DFT results

Ba2CaTaSe6 in C2/m was studied in WC, where its N(E) within ~0.2 eV of E_F equals 0.525 states/eV per atom. orthorhombic ZrS3 in Cmcm (+1.5% [001] uniaxial strain, lateral dimensions fixed) was studied in DFT-r2SCAN, where its calculated band gap equals 1.42 eV. As measured, unstrained ZrS3 (monoclinic, P21/m) has an optical gap of 2.17 eV (single crystal, optical transmission). PbHg2SeTe2 in I4/mmm was studied in MACE-MPA-0 (machine-learned potential), where its bulk modulus B equals 31 GPa. orthorhombic Zn2InSb2 in Fmm2 was studied in rMS-RPBEl, where its N(E) within ~0.2 eV of E_F equals 0.320 states/eV per atom. Within DFT-r2SCAN, tetragonal HfFe2In in P4/mmm (cell parameters taken from TiFe2In) (remark: doubtful: it relaxed to a cell whose proportions differ from the given one's by over 8%) is found to have a magnetization M of 0.91 Bohr magnetons per atom. monoclinic MgGeO3 in P2_1/m was studied in MACE-MPA-0+D3(BJ) (machine-learned potential), where its lowest q = 0 optical phonon frequency ν_opt (minus sign if imaginary) equals 85.26 cm^-1. rhombohedral SrGeF in R-3m (shear strain of +6.75% between the [1-100] and [11-20] directions) was studied in DFT-r2SCAN, where its electron band mass equals 0.09 m_0. Within PET-OMat-S (machine-learned potential), WTeO6 in Cmmm is found to have a cell volume per atom of 15.2 Å3/atom.